Calculated properties

DFT (r2SCAN) predicts that Y2Rh4Zn2B [I4/mmm] has an unscreened Drude plasma energy of 4.12 eV, a smallest eigenvalue of the unscreened plasma frequency tensor of 4.04 eV, a ħω of the lowest plasmon of 13.61 eV, an α_s (opaque sample) of 45 %, a T_lum (film thickness 10 nm) of 24 % and a hyperbolic bandwidth of 0.00 eV.
DFT (r2SCAN) gives the Sr-In-Sn compound SrIn6Sn2 [P-3m1] an unscreened Drude plasma energy of 5.66 eV, a smallest eigenvalue of the unscreened plasma frequency tensor of 3.06 eV, a ħω of the lowest plasmon of 11.59 eV, a localized surface plasmon resonance quality factor −ε_1/ε_2 at 633 nm of 1.1, an α_s (opaque sample) of 19 % and a T_lum (film thickness 10 nm) of 14 %.
DFT (r2SCAN) predicts that YPt2GaGe (yttrium platinum gallium germanide) [P4/nmm] has an unscreened Drude plasma energy of 4.32 eV, a smallest eigenvalue of the unscreened plasma frequency tensor of 1.84 eV, a ħω of the lowest plasmon of 14.13 eV, a localized surface plasmon resonance quality factor −ε_1/ε_2 at 633 nm of 0.45, an α_s (opaque sample) of 39 % and a T_lum (film thickness 10 nm) of 33 %.
DFT (r2SCAN) predicts that the Ni-Au-Ga compound Ni4AuGa3 [P4/mmm] has an unscreened Drude plasma energy of 5.30 eV, a smallest eigenvalue of the unscreened plasma frequency tensor of 5.24 eV, a ħω of the lowest plasmon of 15.00 eV, a localized surface plasmon resonance quality factor −ε_1/ε_2 at 633 nm of 0.31, an α_s (opaque sample) of 39 % and a T_lum (film thickness 10 nm) of 33 %.
DFT (r2SCAN) gives BaPtGa6 [P4/mmm] an unscreened Drude plasma energy of 4.92 eV, a smallest eigenvalue of the unscreened plasma frequency tensor of 3.14 eV, a ħω of the lowest plasmon of 12.81 eV, a localized surface plasmon resonance quality factor −ε_1/ε_2 at 633 nm of 0.25, an α_s (opaque sample) of 38 % and a T_lum (film thickness 10 nm) of 27 %.
DFT (r2SCAN) gives Y2Pt2Ga [C2/c] an unscreened Drude plasma energy of 3.09 eV, a smallest eigenvalue of the unscreened plasma frequency tensor of 2.47 eV, a ħω of the lowest plasmon of 12.97 eV, a localized surface plasmon resonance quality factor −ε_1/ε_2 at 633 nm of 0.29, an α_s (opaque sample) of 42 % and a T_lum (film thickness 10 nm) of 33 %.
DFT (r2SCAN) gives Zn7Al [P-6m2] an unscreened Drude plasma energy of 7.98 eV, a smallest eigenvalue of the unscreened plasma frequency tensor of 6.84 eV, a ħω of the lowest plasmon of 12.91 eV, a localized surface plasmon resonance quality factor −ε_1/ε_2 at 633 nm of 0.56, an α_s (opaque sample) of 22 % and a T_lum (film thickness 10 nm) of 5 %.
DFT (r2SCAN) predicts that Cu5SnP [P4/mmm] has an unscreened Drude plasma energy of 5.66 eV, a smallest eigenvalue of the unscreened plasma frequency tensor of 5.24 eV, a ħω of the lowest plasmon of 15.50 eV, an α_s (opaque sample) of 42 %, a T_lum (film thickness 10 nm) of 32 % and a hyperbolic bandwidth of 0.00 eV.
DFT (r2SCAN) gives ErMo6S8 (erbium molybdenum sulfide) [R-3] an unscreened Drude plasma energy of 1.49 eV, a smallest eigenvalue of the unscreened plasma frequency tensor of 0.99 eV, a ħω of the lowest plasmon of 21.81 eV, an α_s (opaque sample) of 60 %, a T_lum (film thickness 10 nm) of 24 % and a hyperbolic bandwidth of 0.00 eV.
DFT (r2SCAN) gives WAlB [Cmcm] an unscreened Drude plasma energy of 3.51 eV, a smallest eigenvalue of the unscreened plasma frequency tensor of 2.19 eV, an α_s (opaque sample) of 52 %, a T_lum (film thickness 10 nm) of 32 % and an average interband contribution to Im(ε) in the 800–2500 nm range of 23.
DFT (r2SCAN) gives the La-Zn-Al compound La2ZnAl7 [P4mm] an unscreened Drude plasma energy of 4.38 eV, a smallest eigenvalue of the unscreened plasma frequency tensor of 4.30 eV, a ħω of the lowest plasmon of 13.49 eV, a localized surface plasmon resonance quality factor −ε_1/ε_2 at 633 nm of 0.03, an α_s (opaque sample) of 37 % and a T_lum (film thickness 10 nm) of 16 %.
DFT (r2SCAN) predicts that the Mn-Co-Pd compound Mn2CoPd [P4/mmm] has an unscreened Drude plasma energy of 5.31 eV, a smallest eigenvalue of the unscreened plasma frequency tensor of 4.48 eV, a localized surface plasmon resonance quality factor −ε_1/ε_2 at 633 nm of 0.01, an α_s (opaque sample) of 43 %, a T_lum (film thickness 10 nm) of 31 % and a hyperbolic bandwidth of 0.00 eV.
DFT (r2SCAN) gives the Li-Au-Hg-In compound Li3AuHg2In3 [P-62m] an unscreened Drude plasma energy of 5.45 eV, a smallest eigenvalue of the unscreened plasma frequency tensor of 5.32 eV, a ħω of the lowest plasmon of 10.15 eV, a localized surface plasmon resonance quality factor −ε_1/ε_2 at 633 nm of 0.40, an α_s (opaque sample) of 31 % and a T_lum (film thickness 10 nm) of 18 %.
r²SCAN+rVV10 gives Mg3In4Bi5 [C2/m] an unscreened Drude plasma energy of 3.74 eV, a smallest eigenvalue of the unscreened plasma frequency tensor of 3.17 eV, a ħω of the lowest plasmon of 12.08 eV, a localized surface plasmon resonance quality factor −ε_1/ε_2 at 633 nm of 0.29, an α_s (opaque sample) of 33 % and a T_lum (film thickness 10 nm) of 15 %.
DFT (r2SCAN) gives Au3GaBi2 [Imm2] an unscreened Drude plasma energy of 6.45 eV, a smallest eigenvalue of the unscreened plasma frequency tensor of 5.89 eV, a ħω of the lowest plasmon of 11.09 eV, a localized surface plasmon resonance quality factor −ε_1/ε_2 at 633 nm of 0.78, an α_s (opaque sample) of 25 % and a T_lum (film thickness 10 nm) of 15 %.
DFT (r2SCAN) gives the Mg-Pd-Au compound MgPdAu2 [I-4m2] an unscreened Drude plasma energy of 6.68 eV, a smallest eigenvalue of the unscreened plasma frequency tensor of 5.78 eV, a localized surface plasmon resonance quality factor −ε_1/ε_2 at 633 nm of 0.61, an α_s (opaque sample) of 33 %, a T_lum (film thickness 10 nm) of 33 % and a hyperbolic bandwidth of 0.00 eV.